Calculated properties

PBE+D3 predicts that MgSn5O6 (P4mm) has an electron band mass of 0.34 m_0.

GGA-PBEsol predicts that CaTi$_{2}$GeO$_{6}$ (#225) has an electron band mass of 0.55 m_0.

optB88-vdW predicts that Al$_{7}$As$_{4}$Sb$_{3}$ (#160) (+1% biaxial strain in the (0001) plane, other dimensions held) has an electron band mass of 0.08 m_0.

GGA-PBEsol gives NaCl-type strontium sulfide an electron band mass of 0.40 m_0.

GFN1-xTB (tight binding) gives Mo$_{2}$S$_{3}$Se (#156) (-1% uniaxial strain along [0001]) (remark: doubtful: it relaxed to a cell whose proportions differ from the given one's by over 8%) an electron band mass of 0.81 m_0.

r²SCAN predicts that sodium zinc orthosilicate (#7) (-2.4% biaxial strain in the (001) plane) has an electron band mass of 0.43 m_0.

GGA-PBE predicts that cubic double perovskite Sr$_{2}$AlSbO$_{6}$ (at 10 GPa) has an electron band mass of 0.32 m_0.

LAK gives In$_{5}$AlP$_{6}$ (#115) an electron band mass of 0.13 m_0.